Ti3Fe2Zn3 [P-62m] was studied in r2SCAN, where its mean spins by Hirshfeld partitioning (Fe) equals 1.69 μB.
Conduction electrons in Bi2Sb2Te3Se3 [R3m] was studied in HSE06 with spin–orbit coupling, where its Seebeck coefficient at 900 K (doping 1e+18 per cm³) equals 25 μV/K and its Seebeck coefficient at 900 K (doping 1e+19 per cm³) equals -12 μV/K.
Mg2Rh5BeB2 [P4/mbm] was studied in r²SCAN with spin–orbit coupling (remark: The undoped crystal's own electrons and holes change the coefficient by 10 μV/K or more up to 10²¹ per cm³ at 300 K, up to 10²¹ at 600 K and up to 10²¹ at 900 K, and the second set's often at heavier doping and lower temperature too. Those values hang on the overlap, and on giving electrons and holes the same relaxation time. r2SCAN can close a real gap), where its undoped Seebeck coefficient with scattering by density of states (300 K) equals -1 μV/K.
Within r²SCAN with HSE06 band edges, Cl at the O position (Cl_O) in Ti2BaO5 [Pnma] (4c site at fractional coordinates (0.1, 0.25, 0.92), growth optimized for forming this defect) (remark: further charges may be stable) is found to have a formation energy with Fermi level at valence band top (charge 0) of 1.47 eV.